According to CHGNet 0.3.0 (machine-learned potential), AgBiCrMoO8 (I-4, no. 82) ((110) in-plane biaxial strain of -3%) has an atomic volume of 13 Å3/atom.